* a single Ag adatom on Cu(110) under 3% of biaxial compression: r²SCAN+rVV10 distance to the nearest Cu atom (at the easiest hop's saddle) 2.45 Å, height above the clean surface's outermost atom (at the easiest hop's saddle) 1.46 Å, Bader charge (at the easiest hop's saddle) -0.03 e, magnitude of its Hirshfeld spin moment (at the easiest hop's saddle) 0.00 μB